Simulation summary

r2SCAN+D3(BJ) gives a neutral hafnium self-interstitial in Hf4 S5 Te3 (Pm, no. 6) (24-atom supercell, elemental reference states) an E_form of -0.57 eV.

HSE predicts that a neutral vacancy on the silicon sublattice (site 3 of 4) in C1 Ge2 Si5 (Amm2, no. 38) (32-atom supercell, elemental reference states) (remark: doubtful: it includes the strain energy of another functional's geometry) has an E_form of 2.10 eV.

r2SCAN+rVV10+SOC gives neutral boron in an interstitial position in Zr-Co-Al compound Zr2Co2Al (Immm, no. 71) (30-atom supercell, elemental reference states) (remark: doubtful: it includes the strain energy of another functional's geometry) an E_form of -0.24 eV.

PET-OMAD-S (machine-learned potential) gives a neutral vacancy on the silicon sublattice (site 6 of 9) in Ge2 Si9 Sn5 (P1, no. 1) (32-atom supercell, elemental reference states) an E_form of 1.67 eV.

r²SCAN predicts that a neutral vacancy on the arsenic sublattice (site 1 of 2) in As3 Sc4 Se1 (Cmmm, no. 65) (32-atom supercell, elemental reference states) has an E_form of 3.93 eV.

PET-OMat-S (machine-learned potential) gives a neutral cobalt antisite on the silicon site (site 1 of 3) in cobalt hafnium zirconium silicide Co6Hf2ZrSi6 (C2/m, no. 12) (30-atom supercell, elemental reference states) an E_form of 1.75 eV.

HSE gives a neutral scandium antisite on the indium site in Sc-Co-In compound ScCo2In (P4/mmm, no. 123) (32-atom supercell, elemental reference states) (remark: doubtful: it includes the strain energy of another functional's geometry) an E_form of -0.80 eV.

r2SCAN-L gives a neutral vacancy on the hafnium sublattice (14-fold site) in Hf-Fe-Au compound Hf5Fe2Au (I4/mcm, no. 140) (32-atom supercell, elemental reference states) (remark: doubtful: it includes the strain energy of another functional's geometry) an E_form of 1.99 eV.

HSE predicts that a neutral vacancy on the sulfur sublattice (site 3 of 5) in Mo2 S5 Te3 Ti2 (P3m1, no. 156) (36-atom supercell, elemental reference states) (remark: doubtful: it includes the strain energy of another functional's geometry) has an E_form of 0.94 eV.

r²SCAN gives a neutral O vacancy (site 1 of 7) in Na2Ti6O13 (C2/m) (42-atom cell, from the pure elements) (remark: doubtful) an E_form of 6.06 eV.

LDA predicts that a neutral gold self-interstitial in potassium gold cadmium selenide KAuCdSe2 (P-1, no. 2) (30-atom supercell, elemental reference states) (remark: doubtful: it includes the strain energy of another functional's geometry) has an E_form of 1.66 eV.

PET-OMat-S+D3(BJ) (machine-learned potential) gives a neutral Br vacancy (site 2 of 3) in Zr2IBr5 (Amm2) (32-atom cell, from the pure elements) an E_form of 3.76 eV.

r²SCAN predicts that a neutral Cu-on-Ti antisite (6-fold site) in Ti10CuSb5 (C2) (32-atom cell, from the pure elements) has an E_form of 1.46 eV.

GGA-PBEsol predicts that neutral carbon in an interstitial position in hafnium zirconium phosphide HfZr3P4 (Pm-3m, no. 221) (32-atom supercell, elemental reference states) (remark: doubtful) has an E_form of 3.04 eV.

HSE predicts that neutral copper in an interstitial position in strontium manganese gallium oxide Sr2MnGaO5 (Ima2, no. 46) (36-atom supercell, elemental reference states) (remark: doubtful: it includes the strain energy of another functional's geometry) has an E_form of 1.97 eV.

r²SCAN predicts that neutral hydrogen in an interstitial position in lithium technetium fluoride LiTcF6 (Fm-3m, no. 225) (32-atom supercell, elemental reference states) (remark: doubtful: a missing or small moment may come from starting with too little spin, or none) has an E_form of 3.07 eV.

GGA-PBEsol gives a neutral potassium self-interstitial in potassium silver carbide KAgC2 (P4/mmm, no. 123) (32-atom supercell, elemental reference states) an E_form of -0.13 eV.

SG4 predicts that a neutral vacancy on the lanthanum sublattice in Sr-La-Rh compound SrLa2Rh9 (R-3m, no. 166) (36-atom supercell, elemental reference states) (remark: doubtful: it includes the strain energy of another functional's geometry) has an E_form of 4.99 eV.

PET-OMAD-S (machine-learned potential) gives a neutral vacancy on the tantalum sublattice in zirconium tantalum carbide ZrTaC2 (R-3m, no. 166) (32-atom supercell, elemental reference states) an E_form of 6.41 eV.

PET-OMat-S (machine-learned potential) gives a neutral vacancy on the europium sublattice in europium manganese arsenide EuMn2As2 (P-3m1, no. 164) (30-atom supercell, elemental reference states) an E_form of 2.98 eV.

GGA-PBEsol gives a neutral vacancy on the bromine sublattice (site 3 of 3) in Br5 Sb1 Sr4 (C2/m, no. 12) (30-atom supercell, elemental reference states) an E_form of 4.13 eV.

optB88-vdW predicts that a neutral vacancy on the platinum sublattice (6-fold site) in La-Rh-Pt compound La3Rh2Pt7 (C2/m, no. 12) (36-atom supercell, elemental reference states) (remark: doubtful: it includes the strain energy of another functional's geometry) has an E_form of 1.98 eV.

LDA gives a neutral vacancy on the nitrogen sublattice in indium nitride InN (I4/mmm, no. 139) (In-rich chemical potentials, 32 atoms per supercell, biaxial ε∥ = -2.4% in (001)) (remark: doubtful: it includes the strain energy of another functional's geometry) an E_form of 1.77 eV.

r2SCAN+D3(BJ) predicts that a neutral vacancy on the scandium sublattice in Mg-Sc-Au compound MgSc2Au (P4/mmm, no. 123) (32-atom supercell, elemental reference states) has an E_form of 1.72 eV.